| compound | case | theory | remark | result |
|---|---|---|---|---|
| clean Si0.5Ge0.5(100)-p(2×2) with buckled dimers | Si atom (bonded to 3 C and Cl) of intact adsorbed SiMe3Cl, surface coverage 0.82 nm⁻² | r²SCAN ΔSCF on r²SCAN+rVV10 geometries | not checked against measurements; one random arrangement of the alloy; at best metastable, as a reacted form is lower | core-level Si 2p3/2 binding-energy shift (relative to Si bonded to 3 C and Cl in gaseous SiMe3Cl) -0.13 eV; initial-state part of the Si 2p3/2 shift (relative to Si bonded to 3 C and Cl in gaseous SiMe3Cl) 1.42 eV; final-state (screening) part of the Si 2p3/2 shift (relative to Si bonded to 3 C and Cl in gaseous SiMe3Cl) -1.55 eV |
| fluorinated monoclinic HfO2(001), with 7.6 bridging F per nm² | Si atom (bonded to 3 H and Si; 2.1 Å above the adsorbate-free surface's top heavy atom) of intact adsorbed Si2H6, coverage 0.95 per nm² | HSE06 ΔSCF on r²SCAN+rVV10 geometries | not checked against measurements; one of several forms of this termination; the surface is metastable, as it has a lower form | core-level Si 2p3/2 binding-energy shift (relative to Si bonded to 3 H and Si in gaseous Si2H6) -0.25 eV |
| dried amorphous SiO2 surface with strained, exposed Si and a free OH density of 1.4 nm⁻² | Si atom (bonded to 4 O) of intact adsorbed Si(OEt)4, surface coverage 0.69 nm⁻² | r²SCAN ΔSCF on r²SCAN+rVV10 geometries | not checked against measurements; one small patch, and a learned potential made the glass; the surface is metastable, as it has a lower form; at best metastable, as a reacted form is lower | core-level Si 2p3/2 binding-energy shift (relative to Si bonded to 4 O in gaseous Si(OEt)4) 1.50 eV; initial-state part of the Si 2p3/2 shift (relative to Si bonded to 4 O in gaseous Si(OEt)4) 2.17 eV; final-state (screening) part of the Si 2p3/2 shift (relative to Si bonded to 4 O in gaseous Si(OEt)4) -0.67 eV |
| bare MgO(100) | Si atom (in a molecule with no bond to the surface; bonded to N and 3 C; one of 2 alike) of intact adsorbed SiMe3(NHSiMe3), coverage 0.71 per nm² | PBEsol ΔSCF on r²SCAN+rVV10 geometries | not checked against measurements | core-level Si 2p3/2 binding-energy shift (relative to Si bonded to N and 3 C in gaseous SiMe3(NHSiMe3)) -0.52 eV |